| formula | symmetry | case | lab value | method | remark | result |
|---|---|---|---|---|---|---|
| Na3OBr | Pm-3m | S substituting for Br, 25% S | - | PBE | - | lattice constant a 4.585 Å; average nearest-neighbor distance at the 12-coordinate dopant site 3.164 Å; relative change in mean atomic volume -1.647 % |
| GeSb2SeTe3 | R3m | freestanding sheet, 2 layers | - | LDA | - | cleavage energy 0.39 J m⁻² |
| wurtzite ZnO | P63mc | Mg substituting for Zn, 25% Mg | undoped ZnO (wurtzite, P63mc): band gap 3.2 eV | PBE | - | calculated maximum gap around the Fermi energy 1.139 eV; calculated energy of the lowest unoccupied state relative to the highest occupied state 1.139 eV |
| WZ AlAs | - | neutral native As interstitial (As(i)), 48-atom cell | - | PBE+D3(BJ) | - | total spin moment m_s of the cell 1 Bohr magnetons; maximum atom-resolved spin moment 0.138 Bohr magnetons |
| delta′-NbN | P63/mmc | (10-10)-oriented surface, 5.2 Å film | NbN (phase not stated): work function 3.92 eV | PBE | - | workfunction 3.55 eV |
| CdZn5S4Te2 | Cm | - | - | PBEsol | - | conduction-band effective mass 0.12 m_0 |
| PdSeS | Pca21 | (010)-oriented surface, 11.4 Å film | - | PBEsol | - | specific surface energy 0.60 J m⁻² |
| Ga3Al2As3Sb2 | R3m | (11-20)-oriented surface, 6.2 Å film | - | PET-OMat-S (machine-learned potential) | - | specific surface energy 0.53 J m⁻² |
| HfPtSi | Pnma | (010)-oriented surface, 7.7 Å film | - | PBEsol | - | workfunction 4.64 eV |
| Ti2PtNiGe2 | R3m | (11-20)-oriented surface, 6.1 Å film | - | MACE-MPA-0 (machine-learned potential) | - | specific surface energy 1.65 J m⁻² |
| geikielite (MgTiO3) | R-3 | - | formation enthalpy -1576.2 kJ/mol, or -3.2672 eV/atom | LDA | - | formation energy -3.25 eV atom⁻¹ |
| PtGeO3 | Cc | (010)-oriented surface, 11.7 Å film | - | r2SCAN | doubtful: it includes the strain energy of another functional's geometry | specific surface energy 1.37 J m⁻² |
| BiSbTe3 | Cm | - | - | PET-MAD-S 1.6+D3(BJ) (machine-learned potential) | - | formation energy -0.22 eV atom⁻¹ |
| InGaAl4As6 | C222 | - | - | r2SCAN | doubtful: it includes the strain energy of another functional's geometry | alloy formation enthalpy from the I-4m2 parent compounds GaAl2As3 and InAl2As3 1.136 meV per atom |
| Hf | Fm-3m | neutral vacancy (VHf), 27-atom cell | - | PBE | - | average displacement of first-nearest-neighbor atoms away from the defect site 0.054 Å; greatest distance moved by any host atom 0.054 Å |
| TiMoSi4 | F222 | (110) surface, 8.2 Å film | - | PBEsol | - | density of electronic states g(E) within roughly 0.2 eV on either side of the Fermi level 0.500 states/eV per atom |